DFT results

According to r²SCAN, a (001) film of Fe2Ni3 (about 13 Å thick ({110} on the underlying cubic axes)) has an electronic density of states near the Fermi level (within about 0.2 eV) of 0.788 states/eV per atom, a spin polarisation of the electronic states near the Fermi level of -59.57 % and a largest local magnetic moment (spin contribution) of 2.993 μB.
According to PBE, pyrite-type PdAs2 has a lattice parameter along the a axis of 6.077 Å, a D_calc of 7.584 g/cm^3, a mean distance to the closest neighbouring atom of 2.484 Å and a shortest nearest-neighbor distance of 2.458 Å. When PdAs2 (Pa-3) is measured, a = 5.98 Å (pyrite) and the density is 7.9 g/cm³.